Calculated properties

clean Pd(111) surface, surface Pd atom (bonded to 9 Pd, and to C of the adsorbate; 0.2 Å above the adsorbate-free surface's top heavy atom) beside the adsorbed product of the step AlMe3 → AlMe2* + Me*, 0.95 nm⁻² coverage by PBEsol ΔSCF on r2SCAN+rVV10 geometries (remark: its lab check passed, but had no case like this; the product may have lower forms) → Pd 3d5/2 BE (vs. EF, one-point calibration to experiment) 335.74 eV, Pd 3d5/2 binding energy shift relative to the substrate peak 0.65 eV